First-principles data

1. LiIrTe2 in #166: hybrid DFT (HSE06) volume 23.1 A^3/atom
2. Y2AlGaN4 in #12: DFT (r2SCAN) volume 11.7 A^3/atom
3. MgPbZnSnTe4 in #10: DFT (r2SCAN) (remark: without LO-TO splitting) highest Γ-point phonon frequency 189 1/cm
4. AgCoZnGa in F-43m, on the lattice of IrCoZnGa: MS-PBEl magnetization M 0.35 μB per atom
5. TaRuO4 in #65: DFT (PBEsol) magnetization M 0.04 μB per atom
6. Mg2Cd4S3Se3 in #156, +2% biaxial strain in the (0001) plane, other dimensions held: r2SCAN0 calculated lowest direct bandgap 2.937 eV
7. K2LiScI2Br4 in #87, +1.5% biaxial strain in the (110) plane: DFT (r2SCAN) strain energy per atom 1.421 meV atom⁻¹, avg. in-plane stress (+ = tension) 0.456 GPa
8. HfCo2Cu in #123: BEEF-vdW volume 13.2 A^3/atom
9. CaZn2S2Te in P3m1: DFT (PBEsol) lowest zone-centre optic mode frequency (negative when imaginary) 37.69 1/cm
10. RhNiSb in #129: DFT (PBEsol) B_0 186 GPa
11. Ti3In in #59: PET-OMat-S (machine-learned potential) relative total energy (Pm-3m phase taken as zero) 2.99 meV atom⁻¹
12. BaCaGa in I4mm: DFT (PBEsol) volume 34.0 A^3/atom